Simulation summary

Formula & Space group & Theory & Result \\
\hline
Ni$_{3}$Sr$_{2}$ & No. 164 & SevenNet-l3i5 (machine-learned potential) & volume 24.9 Å³ per atom \\
half-Heusler GeIrNb & - & PET-OMat-S (machine-learned potential) & lowest optical phonon at the zone centre (negative if imaginary) 191.3 cm⁻¹ \\